Computed values

With HSE06, we obtain for the HfCo2P2 (11-20) surface in P-3m1 (12.7-Å-thick slab) a theoretical E_g of 0.00 eV.
With r2SCAN, we obtain for P-site Se in B5N2P2As in I-4m2 (dopant: Se, 10%) a theoretical max. energy gap near E_F of 0.441 eV and a theoretical energy separation between the highest filled and lowest empty states of 0.000 eV.
Calculations on MgPb2S3 in P-3m1 with PET-MAD-S 1.6 (machine-learned potential) yield an atomic volume of 23.6 Å³ per atom.
Calculations on LiYS2 in I4_1/amd with HSE06 yield an atomic volume of 20.4 Å³ per atom.